Computed values

[DD-PBE0] hydrogen interstitial in low-density a-InGaZnO4 with a density of 4.75 g cm⁻³, sample #7, 168 atoms (remark: a learned potential made the glass; not checked against measurements): charge transition level ε(+1/-1) below the CBM using the lowest-energy site of each charge state (-1 state restricted to the hydride) = -0.01 eV, energy of the conduction band minimum relative to the (+1/-1) transition level, between each charge state's most favourable site = 0.53 eV